Computed values

ordered Sr0.5Ca0.5CoO2 (space group P4/mmm, No. 123), superlattice with 1/1 periodicity | rigid-ion Morse (force field) (remark: doubtful: it relaxed to a cell whose proportions differ from the given one's by over 8%) | bulk modulus: 100 GPa
PtNiSe2, sheet | optB88-vdW (remark: doubtful) | work function: 5.13 eV
ScCdInC2 (space group P-4m2, No. 115) | PBE | formation energy: 0.73 eV per atom
AlInGa4P6 (space group P3m1), 1 + 1 superlattice | PW91 | volume: 22.0 Å³ per atom
TaNbS2Se2 (space group P3m1), 2 + 2 superlattice | PBE+D3(BJ) | density: 7.042 g/cm³ | mean distance to the nearest neighbour: 2.529 Å | lattice constant a: 3.360 Å | lattice constant c: 23.93 Å | mean distance from Nb to its 6 nearest neighbours: 2.529 Å | mean distance from Ta to its 6 nearest neighbours: 2.531 Å
GaAlAs2 (space group Cm) | PBE (remark: doubtful: it includes the strain energy of another functional's geometry) | formation energy: -0.42 eV per atom
Mn3Fe3Ge2 (space group P-6m2) | PBEsol | magnetic moment: 1.23 μB per atom
InGaS2, sheet, two layers, turned 180°, S over a hollow | r²SCAN+D3(BJ) (remark: doubtful) | electron affinity: 4.05 eV
TaMoS4 (space group Cm, No. 8) | r²SCAN+D3(BJ) | formation energy: -1.17 eV per atom
WGeSi (space group I4mm, No. 107) | LDA | calculated band gap: 0.00 eV
tetragonal rutile tin dioxide | PBE | lattice constant a: 4.816 Å | lattice constant c: 3.230 Å | density: 6.681 g/cm³ | mean distance to the nearest neighbour: 2.084 Å | mean distance from Sn to its 6 nearest neighbours: 2.086 Å; vs measured: a = 4.738, c = 3.188 Å (rutile, 299 K, X-ray diffraction), density 7 g/cm³ (288 to 298 K)
ordered Na2Si0.5Ge0.5O3 (space group Cm, No. 8), superlattice with 1/1 periodicity | LDA | formation energy: -2.36 eV per atom